ordered Ta₁.₅Nb₀.₅Mn, thin (110)-oriented layer, ~9 Å thick ({110} of the parent cubic lattice)
functional: HSE06
density of states within about 0.2 eV of the Fermi level: 0.741 states/eV per atom

SnGe5 in P1, Sb substituting for Sn (site 2 of 2), 1 in 6
functional: PBEsol
density of states within about 0.4 eV of the Fermi level: 0.152 states/eV per atom

hexagonal Bi₂ZnSc₆ in P-62m, (10-10) facet, slab thickness = 13.5 Å
functional: r2SCAN
surface energy: 1.0 J/m²

tetragonal Cu₄Pd₅ in I4/mmm, (101) facet, slab thickness = 6.7 Å
functional: r2SCAN
work function: 4.9 eV